1. Sr3CrO5 [P4/ncc, no. 130]: r²SCAN+U ΔHf -2.84 eV per atom
2. (40-41)-oriented TlLa15O24 surface [R-3, no. 148]: r2SCAN meta-GGA surface energy per unit area 0.70 J/m²
3. GaV2O4 [I41/amd]: r2SCAN meta-GGA bulk modulus B0 209 GPa
4. Tl2HfO3 [F-43m]: r2SCAN meta-GGA shear elastic modulus 10 GPa, Young modulus 27 GPa
5. PbGe7O16 [C2, no. 5], no spin: HSE06 hybrid DFT theoretical VBM–CBM gap 4.19 eV
6. HfZr2TiFe6Al2 [P3m1]: r2SCAN meta-GGA volume 14.8 Å³ per atom
7. TaNi12Si3 [Im-3m, no. 229]: GGA-PBEsol ΔHf -0.47 eV per atom
8. Nb9O [Im-3m], (211) surface: r2SCAN meta-GGA vacuum work function 3.80 eV